Calculated properties

Sr3Bi2O3Te3 (R3m) by at 0 K, r2SCAN+rVV10 -> largest clamped electro-optic coefficient 18.42 pm/V, largest product of refractive index cubed and clamped Pockels coefficient 398.5 pm/V, maximum clamped electro-optic figure of merit n³r/ε (ε along the field) 26.50 pm/V
SrZn(CN₂)₂ (I-42d) by at 0 K, PBEsol -> largest clamped electro-optic coefficient 1.95 pm/V, largest product of refractive index cubed and clamped Pockels coefficient 15.6 pm/V, maximum clamped n³r/ε (ε along the applied field) 1.44 pm/V